In<sub>3</sub>Ga<sub>5</sub>P<sub>7</sub>As [#8], neutral P on the Ga site (site 2 of 5), 32-site supercell, all Δμ = 0 relative to the elemental phases; r2SCAN+SOC (remark: doubtful: it includes the strain energy of another functional's geometry); formation energy E<sub>f</sub> 2.5 eV
InSe2, neutral In vacancy in a sheet, 24-atom cell, In-rich; r²SCAN; formation energy E<sub>f</sub> 4.1 eV
W<sub>2</sub>TiMoTe<sub>8</sub> [#25], neutral Te on the W site (site 1 of 2), 24-site supercell, all Δμ = 0 relative to the elemental phases; PET-MAD-S 1.6 (machine-learned potential) (remark: doubtful: it includes the strain energy of another functional's geometry); formation energy E<sub>f</sub> 2.6 eV
Hf<sub>6</sub>PtIn<sub>2</sub> [#189], neutral interstitial In, 27-site supercell, all Δμ = 0 relative to the elemental phases; r2SCAN+D3(BJ)-ATM+SOC (remark: doubtful: it includes the strain energy of another functional's geometry); formation energy E<sub>f</sub> 3.4 eV